First-principles data

Formula & Symmetry & Case & Functional & Remark & Result \\
\hline
MoV2Si & Ama2, No. 40 & - & r2SCAN+SOC & doubtful: the average over energy may be far from the value at the Fermi level itself, and can even change the other way & near-Fermi-level density of states (DOS, window half-width ≈ 0.2 eV) 0.695 states/eV per atom \\
MoP & I41md, No. 109 & - & vdW-DF-cx & - & near-Fermi-level density of states (DOS, window half-width ≈ 0.2 eV) 0.608 states/eV per atom; mean magnitude of the group velocity on the Fermi surface 3.960 10⁵ m/s \\
RhAuMg2 & Fm-3m, No. 225 & - & DFT (PBEsol) & - & near-Fermi-level density of states (DOS, window half-width ≈ 0.2 eV) 0.485 states/eV per atom; mean magnitude of the group velocity on the Fermi surface 6.102 10⁵ m/s; unscreened plasma energy averaged over polarisation directions 6.736 eV; ρ0λ averaged over transport directions 8.166 10⁻¹⁶ Ω m² \\
MoB3 & R-3m, No. 166 & (0001) plane strained biaxially by +2.4%, remaining dimensions unchanged & SCAN+rVV10 & - & near-Fermi-level density of states (DOS, window half-width ≈ 0.2 eV) 0.111 states/eV per atom; strain energy 22.80 meV atom⁻¹; avg. in-plane stress (+ = tension) 15.99 GPa \\
AlRuMg & Pmmm, No. 47 & - & WC & - & near-Fermi-level density of states (DOS, window half-width ≈ 0.2 eV) 0.536 states/eV per atom; mean magnitude of the group velocity on the Fermi surface 4.856 10⁵ m/s; spin polarisation in the vicinity of the Fermi level -2.30 %; largest on-site spin moment 0.193 μB \\
TiCuAl2 & P4/mmm & - & DFT (PBEsol) & - & near-Fermi-level density of states (DOS, window half-width ≈ 0.2 eV) 0.458 states/eV per atom; mean magnitude of the group velocity on the Fermi surface 4.598 10⁵ m/s; G_Hill 80.43 GPa; E_Hill 198.8 GPa; stiffness matrix element C11 212.7 GPa; stiffness matrix element C12 77.68 GPa \\
AlZnTi4N2 & P-6m2, No. 187 & - & DFT-LDA & - & near-Fermi-level density of states (DOS, window half-width ≈ 0.2 eV) 0.415 states/eV per atom \\
Al2VHf & I4/mmm, No. 139 & - & DFT (PBEsol) & - & near-Fermi-level density of states (DOS, window half-width ≈ 0.2 eV) 0.603 states/eV per atom; mean magnitude of the group velocity on the Fermi surface 3.964 10⁵ m/s; G_Hill 61.81 GPa; E_Hill 160.2 GPa; stiffness matrix element C11 170.1 GPa; stiffness matrix element C12 132.8 GPa \\
PtAsS & Pmn21, No. 31 & - & BEEF-vdW & - & near-Fermi-level density of states (DOS, window half-width ≈ 0.2 eV) 0.575 states/eV per atom \\
MoNbSe3Te & P3m1, No. 156 & - & rev-vdW-DF2 & - & near-Fermi-level density of states (DOS, window half-width ≈ 0.2 eV) 0.538 states/eV per atom \\
antiperovskite Sc3InN & Pm-3m & -1.2% uniaxial strain along [110] & r2SCAN+SOC & - & near-Fermi-level density of states (DOS, window half-width ≈ 0.2 eV) 0.470 states/eV per atom; strain energy 1.717 meV atom⁻¹; longitudinal stress in uniaxial tension (+) or compression (−) -2.648 GPa \\
ZrRhPdAu & Pmmm & +0.8% uniaxial strain along [010] & DFT (r2SCAN) & - & near-Fermi-level density of states (DOS, window half-width ≈ 0.2 eV) 0.200 states/eV per atom; mean magnitude of the group velocity on the Fermi surface 3.746 10⁵ m/s; strain energy 0.595 meV atom⁻¹; longitudinal stress in uniaxial tension (+) or compression (−) 1.453 GPa \\